Q: What does GGA-PBE give for SbNbP2Cl2 [P-6m2] (on the lattice of SbVP2Cl2)?
A: The average DOS within approximately ±0.2 eV of the Fermi level is 0.615 states/eV per atom.